First-principles data

Within r²SCAN50, sulvanite Cu3NbTe4 (P-43m, no. 215) is found to have a theoretical direct band gap of 3.989 eV.
Within HSE06, niobium osmium antimonide (NbOsSb) (F-43m, no. 216) is found to have a theoretical direct band gap of 2.297 eV, a directional harmonic mean hole mass ⟨1/m_h*⟩⁻¹ of 0.488 mₑ, a Hill shear modulus of 87.18 GPa, an E_Hill of 229.6 GPa, a C11 of 324.1 GPa and a C12 of 151.4 GPa.
Within rev-vdW-DF2, Ti3S5Se (Cm, no. 8) (on the lattice of Hf3S5Se) is found to have a theoretical direct band gap of 0.342 eV.
Ti4Ni4In2BiSb (I-4, no. 82) (-1.5% biaxial strain in the (001) plane, other dimensions held) was studied in HSE06, where its theoretical direct band gap equals 0.570 eV, its strain-induced change in total energy equals 8.026 meV/atom and its ⟨σ_∥⟩ (tension positive) equals -5.152 GPa.
Ba2HFI2 (P-4m2, no. 115) was studied in WC, where its theoretical direct band gap equals 3.488 eV.
Ag2TeI4 (I4/m, no. 87) was studied in GFN1-xTB (tight binding), where its theoretical direct band gap equals 2.581 eV.
Within TASK, NaS (R3m) is found to have a theoretical direct band gap of 2.318 eV.
AgBC4N4 (P-43m, no. 215) (+1.5% uniaxial strain along [111]) was studied in GLLB-SC, where its theoretical direct band gap equals 7.449 eV.